[r2SCAN meta-GGA] oxygen vacancy (V_O) in the vicinity of the β-Ga2O3(-201)/amorphous Al2O3 interface, 0.8 Å into the β-Ga2O3 from interface 2, at a site bonded to 3 Ga (remark: one site in one model; includes a wider rearrangement of the stack; the same calculation in HSE06 missed its lab check): (+2/0) defect level above E_V of β-Ga2O3 = 2.16 eV